Calculated properties

| Compound | System | Theory | Remark | Log10 of the desorption rate constant in s⁻¹ (200 °C) | Log10 of the desorption rate constant in s⁻¹ (300 °C) | Log10 of the desorption rate constant in s⁻¹ (400 °C) |
|---|---|---|---|---|---|---|
| CH3I on N-terminated ε-TaN(10-11) | - | detailed balance with unit sticking on r2SCAN+rVV10//rev-vdW-DF2 | the same calculation in rev-vdW-DF2 missed its lab check on binding energies | -1.6 | 1.3 | 3.3 |
| AlCp adsorbed on Al-terminated RuAl(100) | - | detailed balance with unit sticking on rev-vdW-DF2 | this method missed its lab check on binding energies | 6.9 | 8.4 | 9.3 |
| CH3C(O)CHCCH2 on the Si-terminated PtSi(011) surface (axes b < a < c) | - | detailed balance with unit sticking on RPBE//rev-vdW-DF2 | the same calculation in rev-vdW-DF2 missed its lab check on binding energies | -3.2 | 0.8 | 3.6 |
| CH3N(CH3)CH2C(CH3)O adsorbed on the Al-terminated θ-CuAl2(001) surface | - | detailed balance with unit sticking on rev-vdW-DF2 | this method missed its lab check on binding energies | -9.8 | -4.6 | -0.9 |
| AlH(CH3)I/Al3Sc(111) with mixed Al/Sc termination | - | detailed balance with unit sticking on RPBE//rev-vdW-DF2 | the same calculation in rev-vdW-DF2 missed its lab check on binding energies; some starts fell apart, so it may be short-lived | 6.1 | 8.0 | 9.4 |
| AlH2Br surface species on an Al3Ta(110) slab with aluminum termination | - | detailed balance with unit sticking on r2SCAN+rVV10//rev-vdW-DF2 | the same calculation in rev-vdW-DF2 missed its lab check on binding energies | -7.9 | -3.5 | -0.4 |
| ScBr3/ScSi(010) (Sc/Si-terminated, axis convention c < a < b) | - | detailed balance with unit sticking on r2SCAN+rVV10//rev-vdW-DF2 | the same calculation in rev-vdW-DF2 missed its lab check on binding energies; the program warned about an electronic state | -27.0 | -19.2 | -13.8 |
| CH3CHCHC(CH3)O/IrAl(110) with mixed Al/Ir termination | - | detailed balance with unit sticking on optB88-vdW//rev-vdW-DF2 | the same calculation in rev-vdW-DF2 missed its lab check on binding energies | 0.3 | 3.6 | 5.9 |
| SiH3F surface species on a CoSi2(111) slab with silicon termination | - | detailed balance with unit sticking on rev-vdW-DF2 | this method missed its lab check on binding energies | 12.5 | 12.7 | 12.9 |
| Al(CH3)ClF adsorbed on Al/Rh-terminated RhAl(110) | - | detailed balance with unit sticking on RPBE//rev-vdW-DF2 | the same calculation in rev-vdW-DF2 missed its lab check on binding energies; some starts fell apart, so it may be short-lived | 7.9 | 9.5 | 10.7 |
| Ir(MeCp)(chd) adsorbed on Ir(111) | chd: 1,3-cyclohexadiene | detailed balance with unit sticking on optB88-vdW//rev-vdW-DF2 | the same calculation in rev-vdW-DF2 missed its lab check on binding energies | 5.0 | 7.3 | 8.9 |
| Ni(CO)4/NiAl(110) with mixed Al/Ni termination | - | detailed balance with unit sticking on rev-vdW-DF2 | this method missed its lab check on binding energies | 11.7 | 12.6 | 13.2 |
| SiH3Br adsorbate on (021)-oriented C49 TiSi2 terminated by its Si plane (lattice constants a < c < b) | - | detailed balance with unit sticking on optB88-vdW//rev-vdW-DF2 | the same calculation in rev-vdW-DF2 missed its lab check on binding energies; some starts fell apart, so it may be short-lived | 13.0 | 13.5 | 13.8 |
| SiH3F adsorbed on Si-terminated tetragonal MoSi2(112) | - | detailed balance with unit sticking on optB88-vdW//rev-vdW-DF2 | the same calculation in rev-vdW-DF2 missed its lab check on binding energies | 11.8 | 12.2 | 12.5 |
| HI(ads) on Mo(321) | - | detailed balance with unit sticking on r2SCAN+rVV10//rev-vdW-DF2 | the same calculation in rev-vdW-DF2 missed its lab check on binding energies | 4.1 | 5.9 | 7.2 |
| NO/CoSi(100) with mixed Co/Si termination | - | detailed balance with unit sticking on r2SCAN+rVV10//rev-vdW-DF2 | the same calculation in rev-vdW-DF2 missed its lab check on binding energies; the slab's lower magnetic state isn't used | -10.1 | -5.6 | -2.4 |
| NiF2 on Ni-terminated delta-Ni2Si(100) (axes b < a < c) | - | detailed balance with unit sticking on r2SCAN+rVV10//rev-vdW-DF2 | the same calculation in rev-vdW-DF2 missed its lab check on binding energies; a pose with a barely broken bond is lower; some starts fell apart, so it may be short-lived | -12.7 | -7.6 | -4.1 |
| NH3/CoAl(110) with mixed Al/Co termination | - | detailed balance with unit sticking on rev-vdW-DF2 | this method missed its lab check on binding energies | 6.5 | 8.0 | 9.1 |
| SiCl2 adsorbed on Si-terminated ZrSi2(021) (axes c < a < b) | - | detailed balance with unit sticking on r2SCAN+rVV10//rev-vdW-DF2 | the same calculation in rev-vdW-DF2 missed its lab check on binding energies | -11.3 | -6.4 | -3.0 |
| NiCp2 adsorbed on Ni/Si-terminated NiSi(010) (axes b < a < c) | - | detailed balance with unit sticking on rev-vdW-DF2 | this method missed its lab check on binding energies | -3.0 | 0.8 | 3.4 |
| cymene adsorbed on Ru(0001) | cymene: p-cymene | detailed balance with unit sticking on rev-vdW-DF2 | this method missed its lab check on binding energies | -10.2 | -5.0 | -1.4 |
| CH3CHO(ads) on Rh(111) | - | detailed balance with unit sticking on rev-vdW-DF2 | this method missed its lab check on binding energies; some starts fell apart, so it may be short-lived | 7.9 | 9.6 | 10.7 |
| W(C6H6)2 adsorbed on Si-terminated t-WSi2(112) | - | detailed balance with unit sticking on optB88-vdW//rev-vdW-DF2 | the same calculation in rev-vdW-DF2 missed its lab check on binding energies | 3.8 | 6.1 | 7.7 |
| MoO2Cl surface species on a Mo5Si3(110) slab with silicon termination | - | detailed balance with unit sticking on r2SCAN+rVV10//rev-vdW-DF2 | the same calculation in rev-vdW-DF2 missed its lab check on binding energies | -26.2 | -18.3 | -12.8 |